Simulation summary

formula & symmetry & case & method & result \\
\hline
LiMnF4 & P21/c & (010) surface, 7.0 Å film & HSEsol & highest spin moment of any atom 3.454 μ_B \\
tetragonal Mn$_{4}$Co$_{3}$Ni intermetallic & P4/mmm, No. 123 & (110) slab, 10.0 Å thin film & MEAM (force field) & surface energy 1.6 J/m^2 \\
rhombohedral Rh$_{6}$Al$_{6}$Si$_{2}$Ge & R$\bar{3}$, No. 148 & - & HSE06 & V/N 15 Å³/atom \\
tetragonal Au$_{5}$Ag$_{2}$Cu intermetallic & I4/mmm, No. 139 & - & r2SCAN & formation enthalpy 0.0 eV/atom \\